Computed values

Ba3Pd4As4 in Pmmm by DFT-r2SCAN => net magnetic moment μ 0.00 Bohr magnetons per atom
SrBON in No. 14 by DFT-r2SCAN => net magnetic moment μ 0.00 Bohr magnetons per atom
DyAuIn in No. 189 by DFT-PBEsol (remark: 4f moments left out) => net magnetic moment μ 0.00 Bohr magnetons per atom
ZnInAlS<sub>4</sub> in No. 82 by DFT-HSE06 => net magnetic moment μ 0.00 Bohr magnetons per atom